With ωB97M(2)//PBE0-D3(BJ), we obtain for the gas-phase reaction HfCl3I → HfCl2I + Cl (remark: not checked against measurements) a ΔH$_{diss}$(298 K) of the bond of 503.0 kJ/mol.
Calculations on an isolated neutral He–B atom pair (lowest-lying state found, unrestricted orbitals) with scalar-relativistic r2SCAN yield a N↑ − N↓ at 0.6 Å separation of 3, a N↑ − N↓ at 0.7 Å separation of 3, a N↑ − N↓ at 0.8 Å separation of 3, a N↑ − N↓ at 0.9 Å separation of 3, a N↑ − N↓ at 1 Å separation of 1 and a N↑ − N↓ at 1.1 Å separation of 1.
With transition-state theory on r2SCAN+rVV10, we obtain for Mo(CO)6 adsorbed on a full inhibitor layer of bis(dimethylamino)dimethylsilane (bound by SiMe2(NMe2)2 + H* → SiC4H12N* + C2H7N; 2.1 per nm²) on amorphous SiO2 with 4.1 OH per nm² (1.45 nm² cell) (remark: not checked against measurements; one patch of a glass that a learned potential made; the slab has a lower form; with estimated vibrations) an Arrhenius activation energy E$_a$,des for desorption of the intact molecule, T = 250 °C of 0.43 eV, a log10 of the frequency factor for molecular desorption in s⁻¹ at 250 °C of 16.4, a log10 of the molecular desorption rate constant in s⁻¹ at 150 °C of 11.2, a log10 of the molecular desorption rate constant in s⁻¹ at 250 °C of 12.2 and a log10 of the molecular desorption rate constant in s⁻¹ at 350 °C of 12.9.
Calculations on an adatom of O on free-standing monolayer 1T-SnSe2 with HSE06 hybrid DFT (remark: the same atoms are lower as another defect; not checked against measurements) yield a ΔH$_f$(q = 0) vs O$_2$ gas of -0.52 eV.
With r2SCAN meta-GGA, we obtain for ZrO$_2$, tetragonal, S.G. P42/nmc, 6.25% of cation sites occupied by Ge (epitaxial constraint: polar phase (111), biaxial strain -1%, orientation of lowest energy for this phase, 1 SQS, Zr$_{30}$Ge$_2$O$_{64}$) (remark: the same calculation in r2SCAN+rVV10 missed its lab check) a film energy relative to the polar orthorhombic phase (Pca2_1) film of -21.4 meV per formula unit.
Calculations on the gas-phase dissociative ionization e⁻ + Si(SiMe3)Cl2 → SiCl2⁺ + SiMe3 + 2 e⁻ with ωB97M-V//ωB97X-D3(BJ) (remark: not checked against measurements) yield a thermochemical threshold at 0 K of 11.32 eV.
With r2SCAN+rVV10, we obtain for Al_6 on clean Ge(100)-p(2×2) with buckled dimers (non-reacted adsorption configuration) (remark: this method missed its lab check; may include a change of the surface itself; an atom lies within the surface; a larger cell may hold a lower, longer shape; the flat form isn't level) an energy of the heaped or upright form less the flat-lying form of 0.68 eV.
With rev-vdW-DF2, we obtain for an ordered monolayer of the phosphonic acid C12H27O3P (R-PO(OH)2 → RPO3H* + ½ H2, R = dodecyl) on clean Cu(100) (packing density 5.26 molecules/nm², 2 per supercell) (remark: this kind of calculation missed its lab check; a proton has passed between the heads, so the equation gives their average form) a monolayer thickness (top atom of the uncoated surface to top atom of the molecules, excluding H) of 17.3 Å.